Simulation summary

In-site Se in free-standing InSe single layer was studied in r2SCAN+rVV10 + SOC (remark: such values missed their lab check), where its (+/2+) thermodynamic transition level above the valence band edge equals -0.58 eV, its (+/2+) thermodynamic transition level below the conduction band edge equals 2.62 eV, its (+2/+1) charge transition level relative to the vacuum level equals -6.82 eV, its (0/+) thermodynamic transition level above the valence band edge equals 0.28 eV, its donor ionization energy (0/+) equals 1.77 eV and its (+1/0) charge transition level relative to the vacuum level equals -5.96 eV.